First-principles data

## InGa<sub>2</sub>Zr in No. 123
PET-MAD-S 1.6 (machine-learned potential) results
elastic constant C<sub>44</sub>: 40.47 GPa
Hill-averaged Poisson ratio: 0.335
longitudinal sound velocity v<sub>l</sub> (polycrystalline): 4.006 km/s
polycrystalline shear wave velocity: 1.996 km/s
Debye temperature from elastic wave velocities: 250.4 K